Computed values

compound & space group & system & theory & remark & axial ⁹¹Zr hyperfine coupling b (A∥ = a + 2b) [MHz] \\
\hline
monoclinic zirconium oxide & #14 & Cl-for-O substitution complexed with a Nb-for-Zr substitution, charge +1, spin 1/2, on the O site with 3 Zr at a mean 2.09 Å, about C1 symmetry, nucleus: Zr with 7 O at 2.04 to 2.26 Å, 3.35 Å from the atom with the most spin & PBEsol on HSE06 geometries & hardly checked against measurements for such a metal; the isotropic part lacks core polarization & 0.59 \\